First-principles data

According to r2SCAN, the chromium nickel boride CrNi3B4 (Cmc21, No. 36) has a formation energy per atom of -0.25 eV per atom.

According to r2SCAN+rVV10, LaOsSi (P4/nmm) has a density ρ of 9.23 g/cm³, a decomposition energy ΔEd (compound minus competing phases) of -43 meV atom⁻¹, an atomisation energy per atom of 6.57 eV per atom and an electronic density of states at the Fermi level N(EF) of 0.72 per eV per atom.